Computed values

Task: estimate the optB86b-vdW on r2SCAN geometries result for Cu migration by the vacancy mechanism in MoSi2 in I4/mmm (on Si's site, paired with a vacancy of Si) (remark: the same calculation in r2SCAN missed its lab check; may not be converged with the cell's size; a lower, disordered structure isn't counted).
Answer: diffusion activation energy at constant vacancy concentration 0.96 eV

Task: estimate the PBEsol result for LaRhSn in P-62m (r2SCAN structure).
Answer: ⟨v_F⟩ 3.03 ×10⁵ m/s

Task: estimate the HSE06 on r2SCAN geometries result for an O vacancy (charge +1; the missing O was bonded to 3 In; nearest metals In at 2.0 Å, In at 2.1 Å, In at 2.9 Å, In at 3.2 Å and In at 3.7 Å) in amorphous In-Zn oxide (In:Zn = 2:1) (remark: not checked against measurements; a learned potential made the glass; it may ionize in a larger cell; this form is never the stable one in HSE06).
Answer: RMS field spread σ_B of the whole In, Ga and H EPR hyperfine pattern about its center of gravity 434.7 mT, residual In, Ga and H hyperfine-induced ESR width without the dominant nucleus (SD of the full spectrum about its centre) 54.0 mT and spin delocalization (participation ratio, fraction of the ~170-atom cell) 0.047

Task: estimate the r2SCAN on r2SCAN+rVV10 geometries result for one H2O molecule in amorphous HfAl2O5 (at one cell's lowest site, centred 2.1 Å from the nearest atom of the undisturbed glass, closest contact H to O 1.38 Å) (remark: not checked against measurements; a learned potential made the glass; bonds of the glass change; for the intact gas, which may also react with the glass).
Answer: dissolution energy (referenced to the free gas, negative if favorable) -0.19 eV

Q: What does LAK on r2SCAN geometries give for an O atom (bonded to 1 In, 1 Ga and 1 Zn; to 1 In, 1 Ga and 2 Zn without the defect; 2.85 Å from the defect) at an O vacancy holding one H (charge -1; as H on metal; the missing O was bonded to 1 In, 1 Ga and 2 Zn; nearest metals Ga at 1.2 Å, Ga at 1.7 Å, Ga at 2.8 Å, Zn at 3.0 Å and In at 3.3 Å) in a-InGaZnO4 obtained at a quenching rate of 3 K ps⁻¹ (remark: such values missed their lab check; a learned potential made the glass; it may ionize in a larger cell; metals trap two of the electrons, and in HSE06 such forms are almost never as stable as charge +1)?
A: The ¹⁷O C_Q is 3.60 MHz.

Q: What does r2SCAN+rVV10 give for an O atom (bonded to C, and to Hf of the surface; O-C 1.28 Å, O-surface Hf 2.22 Å) of intact adsorbed Mo(CO)6 on hydroxylated monoclinic HfO2(-111), with 2.3 terminal OH and 2.3 bridging OH per nm² (coverage 0.76 per nm²) (remark: a bond of the surface opens)?
A: The vertical distance above the highest heavy atom of the adsorbate-free surface is 0.6 Å.

Task: estimate the B2GP-PLYP-D3(BJ)//ωB97X-D3(BJ) result for gaseous Ir(O)H (name: hydridooxoiridium) (remark: not checked against measurements).
Answer: vertical ionisation energy (VIE) 9.48 eV, IP_ad 9.48 eV, vertical EA 1.80 eV, adiabatic EA 2.04 eV and anion vertical electron detachment energy (VEDE) 2.19 eV

Task: estimate the HSE06 result for interstitial Cl in diamond cubic Si (charge state +1) (remark: from a small supercell, whose images affect the defect strongly; rough, as an atom is too loosely held to be harmonic).
Answer: k_stretch(Cl–Si) for the 2 nearest Si atoms 9.1 eV/Å² and k_stretch(Cl–Si) for the 3rd–4th nearest Si 2.5 eV/Å²